Calculated properties

[r2SCAN+rVV10] F/SiO2(0001) (α-quartz, F coverage 9.7 nm⁻²), etch step (*O)2SiF2 + H2O(g) → (*O)SiF2(OH) + *OH (H2O breaking the Si-O back bond), 1.44 nm² supercell: Δμ_⊥ per cell (initial surface → TS, outward positive) = 0.15 e Å, outward supercell dipole with surface-bound products minus that of the starting surface = 0.24 e Å